r2SCAN+rVV10 predicts that a single Ag atom on unsupported pristine monolayer hexagonal BN at 2% equibiaxial tensile strain (transition-state structure for through-plane migration across the sheet) has a d_⊥ from the sheet mid-plane of 0.19 angstrom, a Bader charge of Ag of 0.34 e, a Hirshfeld spin population of Ag, N↑ − N↓ of 0.23 μB, a total magnetic moment of 1 μB, a shortest Ag–B interatomic distance of 2.03 angstrom and a shortest Ag–N interatomic distance of 2.03 angstrom.